DFT results

Q: What does harmonic transition-state theory on RPBE//rev-vdW-DF2 give for Mo(CH3)Cl4* + H* → MoCl4* + CH4* on Mo(110) (remark: the path may rise further; only an estimate, as no saddle converged; a reactant or product has no intact minimum; further bonds break past the saddle)?
A: The log10 of the reverse rate constant in s⁻¹ at 300 °C, per site at unit coverages is -2.3.